When Cu2SiTeS2 in Cmc21 is calculated with derived from HSE06, and from the study of doping limits (r2SCAN, against HSE06's band edges), the span between the two doping limits is 1.54 eV.
We ran derived from HSE06, and from the study of doping limits (r2SCAN+rVV10, against HSE06's band edges) on Al2GeTe in I-42d, #122 and found that its span between the two doping limits is 1.13 eV.
We ran derived from HSE06, and from the study of doping limits (r2SCAN+rVV10, against HSE06's band edges) on ordered Mg0.25Cd0.75S in P-43m, #215 and found that its span between the two doping limits is 3.07 eV.
We ran derived from HSE06, and from the study of doping limits (r2SCAN+rVV10, against HSE06's band edges) on Hg3BeTe4 in I-42m, #121 and found that its span between the two doping limits is 1.32 eV.
We ran derived from HSE06, and from the study of doping limits (r2SCAN+rVV10, against HSE06's band edges) on Sn3O4 in P21/c, #14 and found that its span between the two doping limits is 2.96 eV.
We ran derived from HSE06, and from the study of doping limits (r2SCAN, against HSE06's band edges) on B3 AlAs and found that its span between the two doping limits is 2.99 eV.
We ran derived from HSE06, and from the study of doping limits (r2SCAN, against HSE06's band edges) on zinc-blende Ge0.5Si0.5 in F-43m, #216 and found that its span between the two doping limits is 3.26 eV.
When ScSbS3 in Pnma, #62 is calculated with derived from HSE06, and from the study of doping limits (r2SCAN+rVV10, against HSE06's band edges), the span between the two doping limits is 1.25 eV.
We ran derived from HSE06, and from the study of doping limits (r2SCAN, against HSE06's band edges) on NaMgSb in P4/nmm, #129 and found that its span between the two doping limits is 1.93 eV.
When LiSi2N3 in Cmc21, #36 is calculated with derived from HSE06, and from the study of doping limits (r2SCAN+rVV10, against HSE06's band edges), the span between the two doping limits is 4.02 eV.
When CuCd2AlTe4 in I-42m is calculated with derived from HSE06, and from the study of doping limits (r2SCAN, against HSE06's band edges), the span between the two doping limits is 0.67 eV.
When Cd2ZnSe3 in Cc, #9 is calculated with derived from HSE06, and from the study of doping limits (r2SCAN+rVV10, against HSE06's band edges), the span between the two doping limits is 2.63 eV.
When MgZnSnO4 in P4122 is calculated with derived from HSE06, and from the study of doping limits (r2SCAN, against HSE06's band edges), the span between the two doping limits is 2.65 eV.
We ran derived from HSE06, and from the study of doping limits (r2SCAN, against HSE06's band edges) on SrMg2As2 in P-3m1, #164 and found that its span between the two doping limits is 2.57 eV.
When ErAgTe2 in P3m1, #156 is calculated with derived from HSE06, and from the study of doping limits (r2SCAN, against HSE06's band edges), the span between the two doping limits is 0.42 eV.
We ran derived from HSE06, and from the study of doping limits (r2SCAN+rVV10, against HSE06's band edges) on Ga4SnSb2Te in I-4, #82 and found that its span between the two doping limits is 0.13 eV.
We ran derived from HSE06, and from the study of doping limits (r2SCAN, against HSE06's band edges) on AgCuHgSnTe4 in I-4, #82 and found that its span between the two doping limits is 0.43 eV.
When tetragonal Zn2TiO4 is calculated with derived from HSE06, and from the study of doping limits (r2SCAN, against HSE06's band edges), the span between the two doping limits is 1.73 eV.
We ran derived from HSE06, and from the study of doping limits (r2SCAN, against HSE06's band edges) on Cu2CdSnTe2S2 in Fmm2, #42 and found that its span between the two doping limits is 0.52 eV.
When chalcopyrite MgSiP2 is calculated with derived from HSE06, and from the study of doping limits (r2SCAN, against HSE06's band edges), the span between the two doping limits is 2.14 eV.
We ran derived from HSE06, and from the study of doping limits (r2SCAN, against HSE06's band edges) on NaMgAs in P4/nmm, #129 and found that its span between the two doping limits is 2.28 eV.
We ran derived from HSE06, and from the study of doping limits (r2SCAN+rVV10, against HSE06's band edges) on ordered ZnTe0.75Se0.25 in Pmm2, #25 and found that its span between the two doping limits is 2.37 eV.
We ran derived from HSE06, and from the study of doping limits (r2SCAN+rVV10, against HSE06's band edges) on orthorhombic MgGeN2 in Pna21 and found that its span between the two doping limits is 2.39 eV.
When RbGe3As3 in Pnma, #62 is calculated with derived from HSE06, and from the study of doping limits (r2SCAN, against HSE06's band edges), the span between the two doping limits is 0.47 eV.